Within r2SCAN, a Zn atom (bonded to 4 O; 2.46 Å from the defect) at interstitial H (charge -1; as H on metal; nearest metals Zn at 1.6 Å, Zn at 1.8 Å, Zn at 1.8 Å, Zn at 2.5 Å and Zn at 3.3 Å) in amorphous indium-zinc oxide (1:3 In:Zn) (remark: such values missed their lab check; a learned potential made the glass; usually not the lowest form at this charge) is found to have a ⁶⁷Zn NMR quadrupolar coupling parameter C_Q of -12.1 MHz and an asymmetry parameter η of the electric field gradient tensor of 0.66.

A Zn atom (bonded to 4 O; 2.89 Å from the defect) at an O vacancy holding one H (charge -1; as H on metal; the missing O was bonded to 1 Ga and 3 Zn; nearest metals Zn at 1.4 Å, Zn at 1.4 Å, Zn at 1.6 Å, Zn at 3.4 Å and Zn at 3.4 Å) in amorphous InGaZnO_x (In/Ga/Zn molar ratio 1/3/6) was studied in r2SCAN (remark: such values missed their lab check; a learned potential made the glass; metals trap two of the electrons, and in HSE06 such forms are almost never as stable as charge +1; the sign means little, as η is near 1), where its ⁶⁷Zn NMR quadrupolar coupling parameter C_Q equals 35.5 MHz and its asymmetry parameter η of the electric field gradient tensor equals 0.94.

Within LAK on r²SCAN geometries, a Zn atom (bonded to 5 O; 3.62 Å from the defect) at an O vacancy (charge +2; the missing O was bonded to 3 In and 1 Ga; nearest metals In at 2.2 Å, Ga at 2.4 Å, In at 2.4 Å, In at 2.6 Å and Ga at 3.4 Å) in amorphous InGaZnO4 (remark: such values missed their lab check; a learned potential made the glass) is found to have a ⁶⁷Zn NMR quadrupolar coupling parameter C_Q of 38.8 MHz.

A Zn atom (bonded to 4 O; 2.61 Å from the defect) at an O vacancy holding one H (charge -1; as H on metal; the missing O was bonded to 2 Ga and 1 Zn; nearest metals Ga at 1.7 Å, Zn at 1.8 Å, Ga at 2.5 Å, Zn at 3.1 Å and Zn at 3.3 Å) in amorphous gallium-zinc oxide (1:5 Ga:Zn) was studied in HSE06 on r²SCAN geometries (remark: such values missed their lab check; a learned potential made the glass; metals trap two of the electrons, and in HSE06 such forms are almost never as stable as charge +1), where its ⁶⁷Zn NMR quadrupolar coupling parameter C_Q equals 24.9 MHz.

A Zn atom (bonded to 5 O; 2.63 Å from the defect) at interstitial H (charge -1; as H on metal; nearest metals Zn at 1.6 Å, Zn at 1.7 Å, Zn at 2.4 Å, Zn at 2.6 Å and Zn at 3.1 Å) in amorphous In-Zn oxide (In:Zn = 1:5) was studied in r2SCAN (remark: such values missed their lab check; a learned potential made the glass; usually not the lowest form at this charge), where its ⁶⁷Zn NMR quadrupolar coupling parameter C_Q equals 25.5 MHz and its asymmetry parameter η of the electric field gradient tensor equals 0.47.

A Zn atom (neighbours O at 1.98, 2.04, 2.06, 2.10 and 2.14 Å; nearest metal Zn at 2.85 Å; 2.65 Å from the defect) at interstitial H (charge +1; as a hydroxyl; nearest metals In at 2.6 Å, In at 2.6 Å, Zn at 2.7 Å, Zn at 2.8 Å and Zn at 3.0 Å) in amorphous indium-zinc oxide (2:1 In:Zn) was studied in LAK on r²SCAN geometries (remark: such values missed their lab check; a learned potential made the glass; includes a lasting rearrangement of the glass), where its ⁶⁷Zn NMR quadrupolar coupling parameter C_Q equals -12.0 MHz and its asymmetry parameter η of the electric field gradient tensor equals 0.26.

Within LAK on r²SCAN geometries, a Zn atom (bonded to 4 O at 1.94 to 2.04 Å) in amorphous InGaZnO_x (In/Ga/Zn molar ratio 1/3/2) (pristine structure from quench run 2) (remark: such values missed their lab check; a learned potential made the glass) is found to have a ⁶⁷Zn NMR quadrupolar coupling parameter C_Q of 16.2 MHz.

Within HSE06 on r²SCAN geometries, a Zn atom (bonded to 4 O; 3.88 Å from the defect) at an O vacancy (charge +2; the missing O was bonded to 3 In and 2 Zn; nearest metals Zn at 2.2 Å, In at 2.4 Å, In at 2.4 Å, Zn at 2.4 Å and In at 2.6 Å) in amorphous indium-zinc oxide (1:2 In:Zn) (remark: such values missed their lab check; a learned potential made the glass) is found to have a ⁶⁷Zn NMR quadrupolar coupling parameter C_Q of 23.2 MHz.

Within r2SCAN, a Zn atom (bonded to 4 O at 1.89 to 2.00 Å) in amorphous InGaZnO_x (In/Ga/Zn molar ratio 5/1/3) (pristine structure from quench run 2) (remark: such values missed their lab check; a learned potential made the glass) is found to have a ⁶⁷Zn NMR quadrupolar coupling parameter C_Q of 21.0 MHz and an asymmetry parameter η of the electric field gradient tensor of 0.26.

Within HSE06 on r²SCAN geometries, a Zn atom (bonded to 4 O; to 5 O without the defect; 2.49 Å from the defect) at an O vacancy (charge +2; the missing O was bonded to 1 In, 1 Ga and 2 Zn; nearest metals In at 2.3 Å, Zn at 2.4 Å, Zn at 2.5 Å, Ga at 3.1 Å and Zn at 3.2 Å) in amorphous InGaZnO_x (In/Ga/Zn molar ratio 4/1/1) (remark: such values missed their lab check; a learned potential made the glass; includes a lasting rearrangement of the glass) is found to have a ⁶⁷Zn NMR quadrupolar coupling parameter C_Q of -19.3 MHz.

A Zn atom (bonded to 4 O; 3.76 Å from the defect) at an O vacancy holding one H (charge +1; as H on metal; the missing O was bonded to 2 Ga and 1 Zn; nearest metals Ga at 1.8 Å, Zn at 1.9 Å, Zn at 2.5 Å, Ga at 3.2 Å and Zn at 3.6 Å) in amorphous gallium-zinc oxide (1:2 Ga:Zn) was studied in LAK on r²SCAN geometries (remark: such values missed their lab check; a learned potential made the glass; includes a lasting rearrangement of the glass), where its ⁶⁷Zn NMR quadrupolar coupling parameter C_Q equals 34.5 MHz.

A Zn atom (bonded to 4 O at 1.90 to 2.22 Å) in amorphous Ga-Zn oxide (Ga:Zn = 1:1) (defect-free, quenched sample 2) was studied in r2SCAN (remark: such values missed their lab check; a learned potential made the glass; the sign means little, as η is near 1), where its ⁶⁷Zn NMR quadrupolar coupling parameter C_Q equals 28.6 MHz and its asymmetry parameter η of the electric field gradient tensor equals 0.98.

Within r2SCAN, a Zn atom (bonded to 4 O; 3.58 Å from the defect) at interstitial H (charge +1; as a hydroxyl; nearest metals In at 2.4 Å, In at 2.6 Å, In at 2.8 Å, In at 2.9 Å and In at 3.4 Å) in amorphous InGaZnO_x (In/Ga/Zn molar ratio 3/1/2) (remark: such values missed their lab check; a learned potential made the glass) is found to have a ⁶⁷Zn NMR quadrupolar coupling parameter C_Q of 34.8 MHz and an asymmetry parameter η of the electric field gradient tensor of 0.59.

A Zn atom (bonded to 5 O; to 4 O without the defect; 2.57 Å from the defect) at interstitial H (charge +1; as a hydroxyl; nearest metals Zn at 2.3 Å, Zn at 2.4 Å, Zn at 2.5 Å, Zn at 2.6 Å and In at 2.7 Å) in amorphous InGaZnO_x (In/Ga/Zn molar ratio 1/1/4) was studied in r2SCAN (remark: such values missed their lab check; a learned potential made the glass), where its ⁶⁷Zn NMR quadrupolar coupling parameter C_Q equals 19.6 MHz and its asymmetry parameter η of the electric field gradient tensor equals 0.74.

Within HSE06 on r²SCAN geometries, a Zn atom (bonded to 4 O at 1.93 to 2.02 Å) (the lower in coupling of 2 such) in amorphous In-Zn oxide (In:Zn = 1:1) (defect-free, quenched sample 1) (remark: such values missed their lab check; a learned potential made the glass) is found to have a ⁶⁷Zn NMR quadrupolar coupling parameter C_Q of -17.3 MHz.

A Zn atom (bonded to 4 O; 3.34 Å from the defect) at an O vacancy holding one H (charge +1; as H on metal; the missing O was bonded to 3 Ga; nearest metals Ga at 2.0 Å, Ga at 2.4 Å, Ga at 2.5 Å, Ga at 3.1 Å and Zn at 3.5 Å) in amorphous Ga-Zn oxide (Ga:Zn = 5:1) was studied in LAK on r²SCAN geometries (remark: such values missed their lab check; a learned potential made the glass), where its ⁶⁷Zn NMR quadrupolar coupling parameter C_Q equals 39.1 MHz.

A Zn atom (bonded to 5 O at 1.92 to 2.29 Å) in amorphous In-Ga-Zn oxide (In:Ga:Zn = 2:2:1) (defect-free, quenched sample 4) was studied in r²SCAN with semicore states (remark: such values missed their lab check; a learned potential made the glass), where its ⁶⁷Zn NMR quadrupolar coupling parameter C_Q equals 23.8 MHz.

Within r²SCAN with semicore states, a Zn atom (bonded to 4 O at 1.92 to 2.09 Å) in amorphous gallium-zinc oxide (2:1 Ga:Zn) (pristine structure from quench run 1) (remark: such values missed their lab check; a learned potential made the glass) is found to have a ⁶⁷Zn NMR quadrupolar coupling parameter C_Q of 25.6 MHz.

A Zn atom (bonded to 4 O; 3.18 Å from the defect) at an O vacancy (charge +2; the missing O was bonded to 2 In and 2 Zn; nearest metals In at 2.0 Å, Zn at 2.4 Å, In at 2.5 Å, Zn at 3.2 Å and Zn at 3.3 Å) in amorphous InGaZnO_x (In/Ga/Zn molar ratio 1/1/2) was studied in r2SCAN (remark: such values missed their lab check; a learned potential made the glass; includes a lasting rearrangement of the glass), where its ⁶⁷Zn NMR quadrupolar coupling parameter C_Q equals -10.4 MHz and its asymmetry parameter η of the electric field gradient tensor equals 0.89.

A Zn atom (bonded to 5 O at 1.97 to 2.33 Å) in amorphous InGaZnO_x (In/Ga/Zn molar ratio 1/2/1) (pristine structure from quench run 3) was studied in HSE06 on r²SCAN geometries (remark: such values missed their lab check; a learned potential made the glass), where its ⁶⁷Zn NMR quadrupolar coupling parameter C_Q equals 23.4 MHz.

Within r2SCAN, a Zn atom (bonded to 5 O at 2.01 to 2.17 Å) in amorphous InGaZnO_x (In/Ga/Zn molar ratio 5/1/6) (pristine structure from quench run 4) (remark: such values missed their lab check; a learned potential made the glass) is found to have a ⁶⁷Zn NMR quadrupolar coupling parameter C_Q of 17.2 MHz and an asymmetry parameter η of the electric field gradient tensor of 0.29.

Within r2SCAN, a Zn atom (bonded to 4 O; 2.07 Å from the defect) at an O vacancy (charge +2; the missing O was bonded to 2 In, 1 Ga and 1 Zn; nearest metals Zn at 2.1 Å, In at 2.5 Å, In at 2.5 Å, Ga at 2.7 Å and In at 3.5 Å) in amorphous InGaZnO_x (In/Ga/Zn molar ratio 3/1/1) (remark: such values missed their lab check; a learned potential made the glass; includes a lasting rearrangement of the glass; the sign means little, as η is near 1) is found to have a ⁶⁷Zn NMR quadrupolar coupling parameter C_Q of -26.0 MHz and an asymmetry parameter η of the electric field gradient tensor of 0.93.